[r²SCAN+rVV10] MnKPSe₅ in C2/m, #12: occupied Se 4p band centre relative to the VBM = -2.61 eV
[r²SCAN+rVV10] In₄Se₃S in Pmn2₁, #31: occupied S 3p band centre relative to the VBM = -2.56 eV
[r²SCAN+rVV10] HgPbNa₂Cl₆ in R3, #146: occupied Cl 3p band centre relative to the VBM = -1.81 eV
[r²SCAN+rVV10] LiUI4Br2 in C2/m: occupied Br 4p band centre relative to the VBM = -2.18 eV
[r²SCAN+rVV10] Sc2TeS2 in Immm: occupied S 3p band centre relative to the VBM = -3.07 eV
[r2SCAN] Ga₃PSe₃ in Pmn2₁, #31: occupied Se 4p band centre relative to the VBM = -3.11 eV
[r²SCAN+rVV10] Ga₂TeSe₄ in I4/m, #87: occupied Te 5p band centre relative to the VBM = -2.28 eV, Se 4p electron count per atom (filled states) = 4.4, occupied Se 4p band centre relative to the VBM = -2.70 eV
[r²SCAN+rVV10] Rb2YbI4 in I4/mmm: occupied I 5p band centre relative to the VBM = -4.20 eV
[r²SCAN+U+rVV10] CoTl₅Cl₈ in I4̄m2, #119: occupied Cl 3p band centre relative to the VBM = -2.17 eV
[r²SCAN+rVV10] Th₂KCs₃Se₆ in C2/m, #12: occupied Th 5f band centre relative to the VBM = -1.00 eV, Se 4p electron count per atom (filled states) = 4.8, occupied Se 4p band centre relative to the VBM = -1.35 eV
[r²SCAN+rVV10] Ga₂TeSe₂ in Cc, #9: occupied Te 5p band centre relative to the VBM = -2.70 eV, Se 4p electron count per atom (filled states) = 4.4, occupied Se 4p band centre relative to the VBM = -2.67 eV
[r²SCAN+rVV10] AlK₆Te₄Cl in P6₃mc, #186: occupied Te 5p band centre relative to the VBM = -0.83 eV, Cl 3p electron count per atom (filled states) = 5.8, occupied Cl 3p band centre relative to the VBM = -2.58 eV
[r²SCAN+rVV10] NpSr₂Rb₂S₆ in C2/m, #12: occupied S 3p band centre relative to the VBM = -1.32 eV
[r²SCAN+rVV10] SbS₂H in Pnma, #62: occupied S 3p band centre relative to the VBM = -2.76 eV
[r²SCAN+U] UHg₂CsI₆ in R3̄, #148: occupied U 5f band centre relative to the VBM = -1.04 eV, I 5p electron count per atom (filled states) = 5.2, occupied I 5p band centre relative to the VBM = -1.33 eV
[r²SCAN+rVV10] GdSBr in P2₁/c, #14: occupied Br 4p band centre relative to the VBM = -2.44 eV
[r²SCAN+rVV10] YHBrCl in R3m, #160: occupied Cl 3p band centre relative to the VBM = -2.61 eV
[r2SCAN] Y3Ag4MnS8 in C2/m: occupied S 3p band centre relative to the VBM = -2.83 eV
[r²SCAN+rVV10] Ba2MgIn2P4 in C2/m: occupied P 3p band centre relative to the VBM = -2.43 eV
[r²SCAN+rVV10] Au₆TlCs₃S₅ in P31m, #157: occupied Au 5d band centre relative to the VBM = -3.09 eV, S 3p electron count per atom (filled states) = 4.8, occupied S 3p band centre relative to the VBM = -2.71 eV
[r²SCAN+rVV10] TlCs₂Sb₂Cl₉ in P3̄m1, #164: occupied Sb 5s band centre relative to the VBM = -7.71 eV, Sb 5p electron count per atom (filled states) = 2.0, Cl 3p electron count per atom (filled states) = 5.5, occupied Cl 3p band centre relative to the VBM = -3.02 eV
[r²SCAN+rVV10] AgTl₃Rb₄Cl₈ in R3̄m, #166: occupied Ag 4d band centre relative to the VBM = -1.21 eV, Cl 3p electron count per atom (filled states) = 5.6, occupied Cl 3p band centre relative to the VBM = -1.66 eV
[r²SCAN+rVV10] SnAcKBr₆ in P4₂nm, #102: occupied Sn 5s band centre relative to the VBM = -4.61 eV, Sn 5p electron count per atom (filled states) = 1.4, Br 4p electron count per atom (filled states) = 5.4, occupied Br 4p band centre relative to the VBM = -1.82 eV
[r²SCAN+rVV10] InTlCs₂I₆ in R3̄, #148: occupied In 5s band centre relative to the VBM = -5.78 eV, In 5p electron count per atom (filled states) = 1.7, I 5p electron count per atom (filled states) = 5.4, occupied I 5p band centre relative to the VBM = -1.44 eV
[r²SCAN+rVV10] Nb₃SBrCl₆ in P3m1, #156: occupied Cl 3p band centre relative to the VBM = -4.16 eV
[r²SCAN+rVV10] Bi₂LuLiCs₂ in Ibam, #72: occupied Bi 6s band centre relative to the VBM = -9.83 eV, Bi 6p electron count per atom (filled states) = 4.4, occupied Bi 6p band centre relative to the VBM = -1.18 eV
[r²SCAN+rVV10] Ag2In2Te3Se in C2: occupied Te 5s band centre relative to the VBM = -11.19 eV, Te 5p electron count per atom (filled states) = 4.5, occupied Te 5p band centre relative to the VBM = -2.57 eV, Se 4p electron count per atom (filled states) = 4.7, occupied Se 4p band centre relative to the VBM = -3.06 eV
[r²SCAN+U+rVV10] VTlAsI₆ in P312, #149: occupied As 4s band centre relative to the VBM = -10.53 eV, As 4p electron count per atom (filled states) = 2.7, I 5p electron count per atom (filled states) = 5.2, occupied I 5p band centre relative to the VBM = -2.14 eV
[r²SCAN+rVV10] MnSb₄Se₇ in Cm, #8: occupied Se 4p band centre relative to the VBM = -2.97 eV
[r²SCAN+rVV10] BaAuCmSe₃ in Cmcm, #63: centre of the filled Cm 5f band with respect to the valence band maximum = -3.01 eV, Se 4p electron count per atom (filled states) = 4.8, occupied Se 4p band centre relative to the VBM = -2.53 eV
[r2SCAN] LaLiSbH in P4/nmm, #129: occupied Sb 5p band centre relative to the VBM = -2.23 eV, H 1s electron count per atom (filled states) = 1.1, occupied H 1s band centre relative to the VBM = -4.61 eV
[r²SCAN+rVV10] AgLaBaTe₂Se in Cmcm, #63: occupied La 4f band centre relative to the VBM = -1.08 eV, Te 5s electron count per atom (filled states) = 1.8, occupied Te 5s band centre relative to the VBM = -10.15 eV, Te 5p electron count per atom (filled states) = 4.9, occupied Te 5p band centre relative to the VBM = -1.65 eV, Se 4p electron count per atom (filled states) = 4.9